Simulation summary

[HSE06 ΔSCF on r2SCAN+rVV10 geometries] fluorinated monoclinic HfO2(-111) with a surface F density of 18.3 × 10¹⁴ cm⁻², F atom (bonded to Mo; F-Mo 1.82 Å; one of 4 alike) of intact adsorbed MoF6, θ = 0.76 nm⁻² (remark: its lab check passed, but had no case like this; the surface is metastable, as it has a lower form; a bond of the surface opens; less sure, as electrons probably drifted into a level that the hole pulls down): F 1s core ionization energy (relative to the vacuum level of the surface with no adsorbate, calibrated using one experimental peak) = 693.21 eV